DFT results

Co₄SbAs₃S₄ (P1) by PET-OMat-S+D3(BJ) (machine-learned potential) -> B0 143 GPa
Ga3AlAs2Sb2 (Cmm2) by PET-OMAD-S (machine-learned potential) -> isotropic shear modulus μ (Hill approximation) 32.45 GPa, VRH-averaged elastic modulus E 81.31 GPa, polycrystalline Poisson's ratio ν (Hill average) 0.253, theoretical Vickers hardness (Hv, empirical model) 4.900 GPa, polycrystalline longitudinal sound velocity 4.388 km s⁻¹, S-wave velocity of the polycrystalline material 2.523 km s⁻¹
Cs2PbCl2At2 (I4/mmm), at 3 GPa by DFT (r2SCAN) -> lowest zone-center optical phonon frequency (negative if imaginary) 24.45 cm-1, mean electronic dielectric constant ε∞ 4.157, long-wavelength refractive index n∞ averaged over polarisation directions 2.039
Ag₂SO₂ (Fdd2) by DFT (r2SCAN) (remark: doubtful: the cell and its end members may not have kept one structure) -> alloy formation enthalpy from the Fdd2 parent compounds Ag₂O₃ and Ag₂S₃ 65.15 meV per atom
calcium molybdenum oxide CaMo₂O₄ (Cmcm) by DFT (PBEsol) -> D(E) averaged from about 0.4 eV below to about 0.4 eV above EF 0.290 states/eV per atom
tin telluride SnTe (Pnma), under 4 GPa by rev-vdW-DF2 -> calculated E_gap 0.0 eV [expt.: SnTe (Fm-3m) at ambient pressure: band gap 0.18 eV]
strontium aluminum tantalum oxide Sr₂AlTaO₆ (I4/m), in the Sr₂AlBiO₆ lattice by DFT (r2SCAN) (remark: doubtful; without LO-TO splitting) -> ω_max(Γ) 806 cm-1
TaTiCN (R3m) by vdW-DF2 -> D(E) averaged from about 0.2 eV below to about 0.2 eV above EF 0.353 states/eV per atom, mean carrier speed at the Fermi energy 6.224 10⁵ m/s, direction-averaged ωp 6.517 eV, ωp (basal plane) 7.169 eV, ωp ∥ c 4.962 eV, direction-averaged ρλ 8.386 10⁻¹⁶ Ω m²
Nb6NiPt (Pm-3) by DFT (r2SCAN) -> calculated E_gap 0.0 eV
sodium lanthanum thallium telluride NaLa₂TlTe₄ (P2/m) by DFT (PBEsol) -> calculated E_gap 0.9 eV
gallium aluminum nitride GaAlN₂ (Pmc2₁), -1% isotropic strain within the (001) plane by DFT (r2SCAN) -> calculated lowest direct band-gap energy E_dir 3.622 eV
Ba₂Sb₂O₂Te₃ (C2/m) by DFT (r2SCAN) -> density 5.724 g/cm³, mean distance to the closest neighbouring atom 2.494 Å, a 14.53 Å, b 4.357 Å, c-axis length 10.14 Å, β (conventional cell) 122.5 deg